DFT results

1. ⅔ I + ⅓ F on Si(111) at −3% strain: LDA grafting reaction energy -0.713 eV per site, ionisation potential I_p 5.04 eV